Calculated properties

* wurtzite GaN (space group P63mc), vacancy of Ga next to a vacancy of N, charge 0, atom: Ga with 4 N at 1.86 to 2.00 Å, 3.1 Å from the defect: r2SCAN ΔSCF (remark: such values missed their lab check, which had only other elements) Ga 2p core-level shift relative to the perfect crystal -0.64 eV, initial-state component of the gallium 2p XPS chemical shift, referenced to the defect-free host -0.63 eV, screening contribution to the Ga 2p binding-energy shift with respect to the pristine crystal -0.01 eV
* Cd3 In1 (space group Pm-3m, #221), r²SCAN geometry: r2SCAN + Boltzmann transport with a constant mean free path (remark: not checked against measurements; the lattice has imaginary phonons at 295 K in one or more functionals) Δρ⊥/ρ0 (orbital, averaged over three axes, Bλ = 100 T·nm) 2.4 %, Δρ⊥/ρ0 (orbital, averaged over three axes, Bλ = 1000 T·nm) 52 %, orbital Δρ∥/ρ0 averaged over three axes at Bℓ = 100 T·nm 2.0 %, orbital Δρ∥/ρ0 averaged over three axes at Bℓ = 1000 T·nm 35 %